r2SCAN+rVV10 predicts that an O vacancy with added 2 H near the interface of amorphous Al2O3 on SnO(001) (1.1 Å into the amorphous Al2O3 from interface 1) (remark: one site in one model; not checked against measurements) has a binding energy (positive if bound) relative to 2 separate atoms of interstitial H 4.9 Å into the amorphous Al2O3 (Fermi level at the VBM of SnO) of 0.75 eV, a binding energy (positive if bound) relative to 2 separate atoms of interstitial H 4.9 Å into the amorphous Al2O3 (Fermi level at mid-gap of SnO) of 0.75 eV and a binding energy (positive if bound) relative to 2 separate atoms of interstitial H 4.9 Å into the amorphous Al2O3 (Fermi level at the CBM of SnO) of 0.75 eV.